{"compound": "Si5As2P2H8", "space_group": "C2, #5", "method": "r²SCAN", "magnetic moment per atom [Bohr magnetons per atom]": 0.00}
{"compound": "Cs4MgBi2", "space_group": "R-3m, #166", "method": "r²SCAN", "magnetic moment per atom [Bohr magnetons per atom]": 0.00}
{"compound": "LiMgAlF6", "space_group": "P2, #3", "method": "r²SCAN", "magnetic moment per atom [Bohr magnetons per atom]": 0.00}
{"compound": "VOF2", "space_group": "I41, #80", "method": "r2SCAN+U", "magnetic moment per atom [Bohr magnetons per atom]": 0.25}
{"compound": "vacancy-ordered double perovskite Cs2TeCl6", "method": "r2SCAN+rVV10", "magnetic moment per atom [Bohr magnetons per atom]": 0.00}
{"compound": "RhVO4", "space_group": "C2/m, #12", "method": "r²SCAN", "remark": "the magnetic order is undecided", "magnetic moment per atom [Bohr magnetons per atom]": 0.03}
{"compound": "ThMn2Be2", "space_group": "I4/mmm, #139", "method": "r²SCAN", "magnetic moment per atom [Bohr magnetons per atom]": 0.00}
{"compound": "Ca2Ru3CuGe4", "space_group": "P-4m2, #115", "method": "r²SCAN", "magnetic moment per atom [Bohr magnetons per atom]": 0.00}